Computed values

Formula; Symmetry; Method; Remark; Heat of formation [eV per atom]
Ca2Bi2Te3SeBr2; Cm, #8; r²SCAN+D3(BJ); doubtful: it includes the strain energy of another functional's geometry; -1.2